Simulation summary

Within DFT (r2SCAN), Na2LaYO4 [C2/m] (-2% uniaxial strain along [100]) is found to have a strain-induced change in total energy of 1.756 meV/atom and a uniaxial stress (tension positive) of -1.867 GPa.
Within DFT (PBEsol), Si3C2Ge [Imm2] (-3% biaxial strain in the (001) plane) (remark: doubtful) is found to have a strain-induced change in total energy of 22.31 meV/atom.
AlN [Fm-3m] (+3.6% shear strain between [001] and [110]) was studied in MEAM (force field), where its strain-induced change in total energy equals 9.419 meV/atom and its tangential stress equals 9.836 GPa.
A sheet of GeSe (+1.5% biaxial strain in its plane) was studied in DFT (PBEsol), where its strain-induced change in total energy equals 3.173 meV/atom and its mean normal membrane stress (tension positive) equals 0.953 N/m.
BiFeSrBaO₆ [F4̄3m, #216] ((001)-plane biaxial strain: +3.6%, cell clamped out of plane) was studied in MACE-MPA-0 (machine-learned potential) (remark: not the ground state), where its strain-induced change in total energy equals 29.09 meV/atom and its average of the two in-plane principal stresses (tension taken as positive) equals 8.101 GPa.
bct Sn [I4/mmm, #139] (under uniaxial strain of -2.4% in the [100] direction) was studied in DFT (r2SCAN) (remark: doubtful), where its strain-induced change in total energy equals 1.499 meV/atom.
Within DFT (PBE), PbLi₄Se₂I₂ [P4/mmm, #123] (under uniaxial strain of +2.4% in the [100] direction) is found to have a strain-induced change in total energy of 1.503 meV/atom and a uniaxial stress (tension positive) of 0.750 GPa.
orthorhombic Ca₂Si (under uniaxial strain of -3% in the [010] direction) was studied in DFT (r2SCAN), where its strain-induced change in total energy equals 4.887 meV/atom and its uniaxial stress (tension positive) equals -1.867 GPa.
LiNa₃S₄ [P6̄m2, #187] (-3% axial strain along [0001] at fixed cross-section) was studied in PET-MAD-S 1.6 (machine-learned potential), where its strain-induced change in total energy equals 3.472 meV/atom and its uniaxial stress (tension positive) equals -1.864 GPa.
TaLiO₃ [R3̄c, #167] (+2% axial strain along [0001] at fixed cross-section) was studied in CHGNet 0.3.0 (machine-learned potential), where its strain-induced change in total energy equals 3.236 meV/atom and its uniaxial stress (tension positive) equals 4.634 GPa.
NbHfSr₂O₆ [P4/mmm, #123] (under uniaxial strain of +2.25% in the [001] direction) was studied in PET-OMat-S (machine-learned potential), where its strain-induced change in total energy equals 6.043 meV/atom and its uniaxial stress (tension positive) equals 6.057 GPa.
Within MEAM (force field), Ni₃Fe₂Mn [P4/mmm, #123] ((001) in-plane biaxial strain of +0.8%) is found to have a strain-induced change in total energy of 1.390 meV/atom and an average of the two in-plane principal stresses (tension taken as positive) of 2.367 GPa.
Within DFT (PBEsol), BiTaNa₂O₆ [P4/mmm, #123] (under uniaxial strain of +1% in the [100] direction) is found to have a strain-induced change in total energy of 1.461 meV/atom and a uniaxial stress (tension positive) of 3.130 GPa.
Within GFN1-xTB (tight binding), AlGa₄InN₆ [Cm, #8] (under uniaxial strain of +1% in the [100] direction) is found to have a strain-induced change in total energy of 0.507 meV/atom and a uniaxial stress (tension positive) of 1.213 GPa.
SrYCo4C4 [F222] (-3% biaxial strain in the (001) plane, other dimensions held) was studied in PET-OMat-S (machine-learned potential), where its strain-induced change in total energy equals 28.97 meV/atom and its average of the two in-plane principal stresses (tension taken as positive) equals -14.31 GPa.
WTaCN [Pmm2, #25] ((001) in-plane biaxial strain of +2%) was studied in MACE-MPA-0 (machine-learned potential), where its strain-induced change in total energy equals 15.85 meV/atom and its average of the two in-plane principal stresses (tension taken as positive) equals 11.68 GPa.